DFT results

compound	space group	theory	enthalpy of formation [eV atom⁻¹]
Ga₂Ru₂Mg	P4/mbm, No. 127	r2SCAN	-0.27
PdEuTeO₆	P312, No. 149	r2SCAN	-1.57
SnBiRbBr₆	P312, No. 149	r2SCAN+rVV10	-1.07
Sn₂PdY₂	C2/m, No. 12	r2SCAN	-0.91
Cs2KTlAs2	Ibam	r2SCAN+rVV10	-0.52
C₁₄H₁₂O₄S	Cc, No. 9	r2SCAN+rVV10	-0.19
TiCuAl	Imma	r2SCAN	-0.39
Ba₄Sb₆O₁₉	I23, No. 197	r2SCAN	-2.15
Pt₈Mg	I4/mmm, No. 139	r2SCAN	-0.29
InY₄Se₃	Cmmm, No. 65	r2SCAN+rVV10	-1.67
RuYF₆	C2/m, No. 12	r2SCAN	-3.09
PtNi₃	Cmmm, No. 65	r2SCAN	-0.08
MnCo₃Cu₂O₈	P4₃32, No. 212	r2SCAN+U	-1.26
PtCuAgF₆	P4₂nm, No. 102	r2SCAN	-1.43
Rh₂Mg₂SrB	P4/mmm, No. 123	r2SCAN	-0.42
AlZnTi₄O₂	P6̄m2, No. 187	r2SCAN	-1.50